Computed values

r2SCAN meta-GGA predicts that a non-defective Al-O bond near the SiO2-on-Al0.25Ga0.75N interface (polar faces) (0.1 Å into the amorphous SiO2 from interface 1, the metal face, (0001), of Al0.25Ga0.75N against SiO2, total charge 0, reaction: Al-O + H2 → Al-H + H-O) (remark: one path at one site in one model; not checked against measurements) has an E_a,rev of 0.05 eV. rev-vdW-DF2//r2SCAN+rVV10 predicts that the reaction O-H* + (O)2SiH(NMe2)* → (O)3SiH* + HNMe2 (later ligand exchange; following O-H* + SiH(NMe2)3 → O-SiH(NMe2)2* + HNMe2 and then O-H* + O-SiH(NMe2)2* → (O)2SiH(NMe2)* + HNMe2; the grafted Si is bonded to two O of the surface) on hydroxylated α-Al2O3(0001) surface bearing 15.3 bridging OH per nm² (slab area 1.37 nm² per cell) (remark: r2SCAN+rVV10 missed its lab check on barriers; a higher saddle may lie on the way; the by-product is still bonded) has an activation barrier for the reverse reaction, starting from the adsorbed products of 0.82 eV. RPBE//r2SCAN+rVV10 gives the etch step *Cu + *OH + HBr(g) → *Cu-Br + H2O(g) (HBr turning OH into H2O; once the site has reacted with 1 HBr) on bare Cu2O(111) (1.24 nm² cell) (remark: not checked against measurements; a barrierless path may exist; a higher saddle may lie on the way; the saddle covers only a later part of the step; the saddle covers only part of the step; the surface is metastable, as it has a lower form) an E_a,rev (from adsorbed products) of 1.35 eV. HSE06-D3(BJ)//r2SCAN+rVV10 predicts that the etch step (*O)2Si(OH)2 + H2O(g) → (*O)Si(OH)3 + *OH (H2O breaking the Si-O back bond) on amorphous SiO2 with 4.1 OH per nm² (at a site where one Si atom starts bonded to O at 1.60, O at 1.63, O at 1.64, O at 1.64 Å, 1.45 nm² cell) (remark: r2SCAN+rVV10 missed its lab check on barriers; a higher saddle may lie on the way; one patch of a glass that a learned potential made; one site of one small amorphous model; the surface is metastable, as it has a lower form) has a reverse reaction barrier of 1.00 eV. HSE06 hybrid DFT predicts that O vacancy close to the Al0.25Ga0.75N(0001)/Al2O3 interface (1.7 Å into the amorphous Al2O3 from interface 2, the N face, (000-1), of Al0.25Ga0.75N against Al2O3, total charge +1, reaction: H in the O vacancy → the vacancy + H on a nearby anion) (remark: one path at one site in one model; a higher saddle may be missing; the products have a lower arrangement; not checked against measurements) has an E_a,rev of 0.67 eV. r2SCAN meta-GGA predicts that a dangling bond on a Ga atom back-bonded to two As and one O, near the interface between Al2O3 and In0.5Ga0.5As(001) terminated by cations (0.5 Å into the In0.5Ga0.5As from interface 2, the lower cation-terminated (001) face of In0.5Ga0.5As against Al2O3, total charge 0, reaction: Ga-H → bare Ga + H on a nearby anion) (remark: one path at one site in one model; the products have a lower arrangement; not checked against measurements) has an E_a,rev of 0.24 eV and an energy difference between final and initial states, E_f − E_i of 0.89 eV. r2SCAN+rVV10 predicts that the reaction BH3(g) → BH2* + H* (dissociative adsorption) at two neighbouring rebonded atoms at a step's foot (bare Ge and bare Ge) on H-covered Si(001)-(2×1) with rebonded SB step edges, apart from the reacting sites (periodic surface cell, 4.73 nm²) (remark: this method missed its lab check on barriers; a higher saddle may lie on the way; the saddle covers only a later part of the step; the saddle covers only part of the step) has an E_a,rev of 0.51 eV. HSE06-D3(BJ)//r2SCAN+rVV10 gives the etch step *Al + *OH + HCl(g) → *Al-Cl + H2O(g) (HCl turning OH into H2O) on OH/H2O-terminated AlN(0001) (3:1 ratio, all topmost Al sites occupied) (supercell cross-section 1.00 nm²) (remark: not checked against measurements; a higher saddle may lie on the way; other bonds change too; the polar slab has an unscreened field; the saddle covers only a later part of the step; the saddle covers only part of the step; the saddle may be that of another motion; the surface is metastable, as it has a lower form) an E_a,rev (from adsorbed products) of 0.20 eV. HSE06-D3(BJ)//r2SCAN+rVV10 with a ωB97M-V cluster correction predicts that the etch step (*Si)3SiH + Br(g) → (*Si)3Si• + HBr(g) (Br• taking H) on Si(111) surface with each topmost Si atom bonded to one H atom (supercell cross-section 1.15 nm²) (remark: r2SCAN+rVV10 missed its lab check on barriers; a barrierless path may exist; semilocal DFT tends to lower or remove radicals' barriers; the product is barely a minimum; the saddle may be that of another motion) has an E_a,rev (from adsorbed products) of 0.00 eV and an effective activation energy E_a,eff (largest rise from any state to any subsequent state, desorption included) of 0.14 eV. r2SCAN+rVV10 gives the reaction O-GaEt2* + H2O → O-GaEt(OH)* + C2H6 (co-reactant's ligand exchange; following O-H* + GaEt3 → O-GaEt2* + C2H6; the grafted Ga is bonded to one O and one OH of the surface) on hydroxylated monoclinic HfO2(-111), with 2.3 terminal OH and 2.3 bridging OH per nm² (1.31 nm² cell) (remark: this method missed its lab check on barriers; a higher saddle may lie on the way; the barrier may be largely the molecule's release from another site; the saddle covers only a later part of the step; the saddle covers only part of the step) an E_a,rev (from adsorbed products) of 1.93 eV. r2SCAN+rVV10 gives the ligand transfer F* + Sn(acac)2 → acac* + SnF(acac), which hands acac to a top Sn atom (originally bonded to 6 F) on (001) surface of SnF4 (1.65 nm^2 surface supercell) (remark: this method missed its lab check on barriers; a higher saddle may lie on the way; the saddle covers only a later part of the step; the saddle covers only part of the step) a reverse activation barrier relative to the adsorbed products of 0.18 eV. RPBE//r2SCAN+rVV10 predicts that the etch step (*Ge)GeF3 + Br(g) → *Ge• + GeBrF3(g) (Br• breaking the last Ge-Ge back bond; once the site has reacted with 2 F2) on F-terminated Ge(110) with one F per top-layer Ge atom (1.36 nm^2 surface supercell) (remark: r2SCAN+rVV10 missed its lab check on barriers; other bonds change too; semilocal DFT tends to lower or remove radicals' barriers) has a reverse activation barrier relative to the adsorbed products of 2.91 eV and an E_a,overall (largest rise from any state to a later one, incl. desorption) of 0.44 eV. RPBE gives an O vacancy near the interface of GeO2 on Ge(001) (0.6 Å into the amorphous GeO2 from interface 1, total charge 0, reaction: among the atoms of Ge-Ge + NH3, a step that breaks N-H and forms Ge-H) (remark: one path at one site in one model; a more direct path may be much lower; an end point may not be fully relaxed; not checked against measurements) an E_a,rev of 0.23 eV. HSE06 hybrid DFT predicts that an O vacancy near the interface of SiO2 on Si0.75Ge0.25(001) strained to Si (5.7 Å into the amorphous SiO2 from interface 1, total charge 0, reaction: Si-Si + HCl → Si-Cl + H-Si) (remark: one path at one site in one model; an end point may not be fully relaxed; may include a change elsewhere in the stack; more than one step, with one saddle converged; not checked against measurements) has an E_a,rev of 2.81 eV. HSE06-D3(BJ)//r2SCAN+rVV10 gives the etch step *Sn + *OH + HBr(g) → *Sn-Br + H2O(g) (HBr turning OH into H2O) on hydroxylated rutile SnO2(110), with 4.7 terminal OH and 4.7 bridging OH per nm² (supercell cross-section 1.29 nm²) (remark: not checked against measurements; a higher saddle may lie on the way; a lower path may exist; sensitive to the slab's thickness; the saddle covers only a later part of the step; the saddle covers only part of the step) an E_a,rev (from adsorbed products) of 0.95 eV. HSE06 hybrid DFT gives a threefold-coordinated Si with two O and one Si neighbours and an unpaired dangling bond, near the SiO2/Si(111) interface (1.4 Å into the amorphous SiO2 from interface 1, total charge 0, reaction: Si• + NH3 → Si-NH2 + H) (remark: one path at one site in one model; the bonds that change differ from those named; the released atom ends up bonded, not free; only one step of a longer route, starting from an intermediate; not checked against measurements) an E_a,rev of 0.31 eV. RPBE gives a regular Si-N bond near the interface of Si3N4 on the polar faces of Al0.25Ga0.75N (1.1 Å into the amorphous Si3N4 from interface 2, the N face, (000-1), of Al0.25Ga0.75N against Si3N4, total charge 0, reaction: Si-N + H2O → Si-OH + H-N) (remark: one path at one site in one model; the bonds that change differ from those named; an end point may not be fully relaxed; may include a change elsewhere in the stack; more than one step, with one saddle converged; the path dips below its end; not checked against measurements) an E_a,rev of 1.56 eV. r2SCAN+rVV10 gives the reaction Ga(C2H5)3(g) → Ga(C2H5)2* + C2H5* (dissociative adsorption) at the two atoms of one dimer (bare As and bare As) on β phase of the clean AlAs(001)-c(4×4) surface (middle dimer in its block, cell area 1.28 nm²) (remark: this method missed its lab check on barriers; other bonds change too) an E_a,rev of 0.61 eV. ωB97M-V//r2SCAN+rVV10 predicts that the etch step *GaCl + *N + HF(g) + HF(g) → *GaCl-F + *N-H + HF(g), where F is shared with Ga and Ga (HF splitting its H-F bond over GaCl and N, with a second HF as the proton's relay) on GaN(0001) with 3 Cl per 4 outermost Ga atoms (starting geometry around one N atom: N-Ga bonds of 1.93, 1.94, 1.95 and 1.98 Å, in a cell of 1.05 nm²) (remark: not checked against measurements; a higher saddle may lie on the way; other bonds change too; the polar slab has an unscreened field; the product isn't quite the equation's; the saddle covers only a later part of the step; the saddle covers only part of the step) has an E_a,reverse relative to an intermediate of 0.84 eV. RPBE//r2SCAN+rVV10 gives the etch step (*O)Si(OH)3 + H2O(g) + H2O(g) → *OH + H2O(g) + Si(OH)4(g) (H2O breaking the last Si-O back bond, with a second H2O as the proton's relay; once the site has reacted with 2 H2O) on amorphous Si2N2O surface with 1.7 NH2/nm², 3.4 OH/nm² and 3.4 NH/nm² (Si site with initial Si-O bond lengths of 1.62, 1.63, 1.63 and 1.68 Å, cleavage of the 1.68 Å bond, 1.18 nm² surface cell) (remark: r2SCAN+rVV10 missed its lab check on barriers; a higher saddle may lie on the way; its edge-sharing tetrahedra may be unusually reactive; one patch of a glass that a learned potential made; one site of one small amorphous model; the saddle covers only a later part of the step; the saddle covers only part of the step; the surface is metastable, as it has a lower form) an E_a,rev (from adsorbed products) of 2.83 eV. rev-vdW-DF2//r2SCAN+rVV10 gives the reaction Cu(acac)2 → Cu(acac)* + acac* (dissociative adsorption) on clean Rh(111) (periodic surface cell, 0.99 nm²) (remark: r2SCAN+rVV10 missed its lab check on barriers; a higher saddle may lie on the way; crowded by its periodic images; its electronic state is in doubt; r2SCAN+rVV10's magnetism here may be an artefact; the saddle covers only a later part of the step; the saddle covers only part of the step) an E_a,rev of 0.64 eV. RPBE//r2SCAN+rVV10 predicts that the etch step *In + *AsH2 + HBr(g) → *In-Br + AsH3(g) (HBr turning AsH2 into AsH3; once the site has reacted with 2 HBr) on unpassivated InAs(110) surface (supercell cross-section 1.57 nm²) (remark: not checked against measurements; a higher saddle may lie on the way; a lower path may exist; the saddle covers only a later part of the step; the saddle covers only part of the step) has an E_a,rev (from adsorbed products) of 0.58 eV. r2SCAN+rVV10 gives the etch step *Ga + *SbH2 + HBr(g) → *Ga-Br + SbH3(g) (HBr turning SbH2 into SbH3; once the site has reacted with 2 HBr) on unpassivated GaSb(110) surface (supercell cross-section 1.58 nm²) (remark: not checked against measurements; a higher saddle may lie on the way; the barrier may be largely the molecule's release from another site; the saddle covers only a later part of the step; the saddle covers only part of the step) an E_a,rev (from adsorbed products) of 0.31 eV. HISS gives a Si dangling bond (backed by three Si) near the interface of HfSiO4 on Si(001) (0.6 Å into the Si from interface 1, the upper (001) face of Si against HfSiO4, total charge +1, reaction: Si-H + H on an anion → bare Si + H2) (remark: one path at one site in one model; the H2 is bound to the site; the same calculation in HSE06 missed its lab check) an E_a,rev of 0.22 eV. r2SCAN meta-GGA gives an O vacancy near the interface of SiO2 on Si0.5Ge0.5(001) strained to Si (5.7 Å into the amorphous SiO2 from interface 1, total charge 0, reaction: Si-Si + HF → Si-F + H-Si) (remark: one path at one site in one model; not checked against measurements) an E_a,rev of 3.76 eV.